First-principles data

1. orthorhombic HfZrTa2NbC5 (Imm2), -1.5% isotropic strain within the (001) plane: r2SCAN largest Ta–ligand distance in the first coordination shell 2.248 Å, strain component in the direction normal to (001) 0.855 %
2. monoclinic tantalum pentoxide (C2/m), +1.6% [001] uniaxial strain: HSE06 largest Ta–ligand distance in the first coordination shell 2.067 Å, mean strain normal to the load axis -0.326 %